Formula  Space group  System  Method  Result  expt.
FeBaSO6  No. 149  -  r²SCAN  D_calc 4.726 g cm⁻³; average nearest-neighbor distance ⟨dNN⟩ 1.803 angstrom; cell parameter a 4.758 angstrom; unit cell dimension c 5.757 angstrom; mean distance between the sulfur site and the 6 closest atoms 1.673 angstrom  -
Cs2RbTeH  No. 123  -  HSE06  D_calc 3.994 g cm⁻³; average nearest-neighbor distance ⟨dNN⟩ 3.149 angstrom; cell parameter a 5.900 angstrom; unit cell dimension c 5.731 angstrom; mean distance between the cesium site and the 2 closest atoms 2.950 angstrom  -
Al4ScCuO8  No. 160  -  HSE06  D_calc 4.182 g cm⁻³; average nearest-neighbor distance ⟨dNN⟩ 1.872 angstrom; cell parameter a 5.694 angstrom; unit cell dimension c 14.61 angstrom; mean distance between the scandium site and the 6 closest atoms 2.071 angstrom  -
AuKRbAs  No. 38  -  r²SCAN  D_calc 5.254 g cm⁻³; average nearest-neighbor distance ⟨dNN⟩ 2.975 angstrom; cell parameter a 6.397 angstrom; b 10.23 angstrom; unit cell dimension c 7.661 angstrom; minimum distance from Au to any other atom 2.501 angstrom  -
GaZn2AgTe4  No. 121  -  r²SCAN  D_calc 5.741 g cm⁻³; average nearest-neighbor distance ⟨dNN⟩ 2.658 angstrom; cell parameter a 6.232 angstrom; unit cell dimension c 12.19 angstrom; mean distance between the zinc site and the 4 closest atoms 2.659 angstrom  -
RuW2N  No. 187  -  r²SCAN  D_calc 16.01 g cm⁻³; average nearest-neighbor distance ⟨dNN⟩ 2.316 angstrom; cell parameter a 2.813 angstrom; unit cell dimension c 7.306 angstrom; mean distance between the tungsten site and the 3 closest atoms 2.174 angstrom  -
ordered Sc0.2In0.8N  No. 119  -  r²SCAN  D_calc 6.208 g cm⁻³; average nearest-neighbor distance ⟨dNN⟩ 2.145 angstrom; cell parameter a 3.526 angstrom; unit cell dimension c 24.71 angstrom; mean distance between the indium site and the 4 closest atoms 2.166 angstrom  -
bcc Ta  -  uniaxial strain ∥ [001]: +1%  r²SCAN  D_calc 16.61 g cm⁻³; average nearest-neighbor distance ⟨dNN⟩ 2.864 angstrom; min. Ta–1NN distance 2.864 angstrom; longest Ta–X distance (X = first-shell neighbor) 2.864 angstrom; average transverse strain -0.394 %  unstrained Ta (Im-3m): density = 16.65 g/cm³ (initial density of shock-compression samples)